Formula, System, Functional, N(E) within ~0.2 eV of E_F [states/eV per atom]
WTaS2Se2, "2D form, ΔL/L_0 = +1.6% along the in-plane direction orthogonal to a shortest lattice vector, other dimensions clamped", PBE+SOC, 0.445